Calculated properties

Task: estimate the r2SCAN+rVV10 result for monoclinic HfF4·3H2O (space group #14).
Answer: mean Bader charge (Hf) 2.91 e, mean Bader charge (O) -1.26 e, mean Bader charge (H) 0.65 e and mean Bader charge (F) -0.76 e

Task: estimate the r2SCAN+U result for TiVF6 (space group R-3).
Answer: bulk modulus 15 GPa

Task: estimate the r2SCAN+rVV10 result for rhombohedral AgSb6Te10 (space group #166).
Answer: reflectance (450 nm) 72 %, reflectance (550 nm) 67 %, reflectance (633 nm) 66 % and reflectance (650 nm) 65 %

Task: estimate the r2SCAN meta-GGA result for tetragonal NdFe2Ge2 (space group #139).
Answer: mean Bader charge (Nd) 1.50 e, mean Bader charge (Fe) 0.19 e and mean Bader charge (Ge) -0.94 e

Task: estimate the r2SCAN meta-GGA result for BaCa2LaRu (space group P4/mmm).
Answer: field gradient Vzz (Ru) 11.2 ×10²¹ V/m², field gradient's asymmetry (Ru) 0.00, quadrupole coupling size (Ru) 125 MHz and highest NQR line (Ru) 37.4 MHz

Task: estimate the r2SCAN+SOC result for RbNaTl2Br8 (space group I-4).
Answer: r2SCAN gap with the coupling 1.78 eV

Task: estimate the r2SCAN meta-GGA result for MgNi11 (space group C2/m).
Answer: plasma frequency 5.49 eV, rms Fermi velocity 3.65 ×10⁵ m/s, resistivity times mean free path 7.56 ×10⁻¹⁶ Ω m², lowest plasma frequency 5.19 eV, highest plasma frequency 5.70 eV and resistivity times mean free path along best axis 6.85 ×10⁻¹⁶ Ω m²

Q: What does r2SCAN meta-GGA give for orthorhombic MoNiP (space group #62)?
A: The elastic constant (C44) is 101 GPa, the elastic constant (C55) is 92.2 GPa and the elastic constant (C66) is 133 GPa.

Q: What does r2SCAN meta-GGA give for monoclinic Cu2Ta4O11 (space group #15)?
A: The electron mass (at 4° from [10−1]) is 0.95 m_e, the electron mass (at 15° from [101]) is 2.5 m_e and the electron mass (along b) is 2.6 m_e.

Task: estimate the r2SCAN meta-GGA result for LaCu2AlSi (space group P4/nmm).
Answer: nearest neighbours (Cu–Si) 2.41 Å, nearest neighbours (Cu–Al) 2.53 Å and nearest neighbours (La–Si) 3.16 Å

Task: estimate the r2SCAN meta-GGA result for CaIrPtGe2 (space group P4/nmm).
Answer: nearest neighbours (Ir–Ge) 2.47 Å, nearest neighbours (Pt–Ge) 2.50 Å and nearest neighbours (Ca–Pt) 3.22 Å

Q: What does r2SCAN+SOC give for CuCr3O8 (space group C2/m)?
A: The orbital moments (spins along [1 0 0.69], Cu) is 0.004 μB and the orbital moments (spins along [−0.39 0 1], Cu) is 0.010 μB.

Task: estimate the r2SCAN+U result for TlCoCrF6 (space group Cm).
Answer: field gradient Vzz (Co) 9.26 ×10²¹ V/m², field gradient's asymmetry (Co) 0.44, quadrupole coupling size (Co) 94.0 MHz and highest NQR line (Co) 19.8 MHz

Task: estimate the r2SCAN meta-GGA result for monoclinic Ti8InSb2 (space group #12).
Answer: quadrupole coupling size (Sb) 54.0 MHz and highest NQR line (Sb) 15.9 MHz

Task: estimate the r2SCAN meta-GGA result for tetragonal TlBO2 (space group #76).
Answer: electrons per atom (filled shells, O 2p) 4.9 and band centre from the valence band top (filled shells, O 2p) -3.36 eV

Q: What does r2SCAN+rVV10 give for orthorhombic CsK2PdO2 (space group #58)?
A: The electron effective mass is 9.80 electron masses.

Q: What does r2SCAN meta-GGA give for trigonal TlY(SeO4)2 (space group #164)?
A: The field gradient Vzz (Tl) is -2.17 ×10²¹ V/m², the field gradient's asymmetry (Tl) is 0.00, the field gradient Vzz (Y) is -1.34 ×10²¹ V/m², the field gradient's asymmetry (Y) is 0.00, the field gradient Vzz (Se) is -7.33 ×10²¹ V/m² and the field gradient's asymmetry (Se) is 0.00.

Task: estimate the r2SCAN+U result for K2LiFeCl6 (space group Fm-3m).
Answer: formation energy -1.7 eV per atom

Task: estimate the HSE06 hybrid DFT result for tetragonal PtScTaO6 (space group #102).
Answer: computed band gap 2.7 eV

Q: What does r2SCAN meta-GGA give for rhombohedral Ba3Cu3Si2 (space group #166) (remark: metallic, and in good metals electrons carry most of the heat)?
A: The electronic thermal conductivity by Wiedemann Franz at 300 K (PBEsol) is 11 W/(m K), the bulk over shear modulus is 2.39, the longitudinal sound speed is 3.58 km/s, the transverse sound speed is 1.86 km/s, the mean sound speed is 2.08 km/s, the Debye temperature is 212 K and the minimum lattice thermal conductivity is 0.48 W/(m K).

Task: estimate the r2SCAN meta-GGA result for MoCrPt6 (space group P4/mmm).
Answer: volume 15 Å³ per atom

Task: estimate the r2SCAN meta-GGA result for monoclinic CaMgSi2O6 (space group #15).
Answer: mean Bader basin volume (Ca) 11.4 Å³, mean Bader basin volume (Mg) 5.2 Å³, mean Bader basin volume (Si) 2.8 Å³ and mean Bader basin volume (O) 17.0 Å³

Task: estimate the r2SCAN meta-GGA result for monoclinic CsBaPdO3 (space group #12).
Answer: nearest neighbours (Pd–O) 1.94 Å, nearest neighbours (Ba–O) 2.61 Å and nearest neighbours (Cs–O) 3.06 Å

Q: What does r2SCAN meta-GGA give for tetragonal ScNiCuSi2 (space group #119)?
A: The interband ε2 (3 eV) is 14 and the interband ε2 (5 eV) is 9.7.

Q: What does r2SCAN meta-GGA give for orthorhombic Ca3SiAs4 (space group #62)?
A: The hole mass (along b) is 0.21 m_e, the hole mass (along c) is 0.85 m_e and the hole mass (along a) is 3.1 m_e.

Q: What does r2SCAN meta-GGA give for tetragonal CoAl2 (space group #139)?
A: The interband ε2 (0.5 eV) is 8.4, the interband ε2 (0.75 eV) is 8.4, the interband ε2 (1 eV) is 11, the interband ε2 (1.25 eV) is 19, the interband ε2 (1.5 eV) is 23 and the interband ε2 (2 eV) is 23.

Task: estimate the r2SCAN meta-GGA result for tetragonal V5W4Fe (space group #123).
Answer: mean Bader basin volume (V) 10.3 Å³, mean Bader basin volume (W) 18.6 Å³ and mean Bader basin volume (Fe) 15.0 Å³

Task: estimate the r2SCAN meta-GGA result for rhombohedral MnCr2GeSe6 (space group #146).
Answer: volume 21 Å³ per atom

Task: estimate the r2SCAN meta-GGA result for hexagonal ZrTaGaC (space group #187).
Answer: elastic constant (C11) 310 GPa, elastic constant (C12) 97.4 GPa, elastic constant (C13) 119 GPa, elastic constant (C33) 272 GPa and elastic constant (C44) 122 GPa

Task: estimate the r2SCAN meta-GGA result for monoclinic CaMnGe2 (space group #11).
Answer: mean Bader charge (Ca) 1.38 e, mean Bader charge (Mn) 0.49 e and mean Bader charge (Ge) -0.94 e

Task: estimate the r2SCAN+SOC result for monoclinic HgAl4O7 (space group #15).
Answer: valence spin splitting 0.00 meV, valence spin splitting coefficient α 0.00 eV Å, conduction spin splitting 0.00 meV and conduction spin splitting coefficient α 0.00 eV Å

Q: What does r2SCAN meta-GGA give for tetragonal MoCoZn2 (space group #99)?
A: The absorption of a small sphere in water (400 to 700 nm) is 8.5 μm²/μm³ and the absorption of a small sphere in water (700 to 1350 nm) is 3.8 μm²/μm³.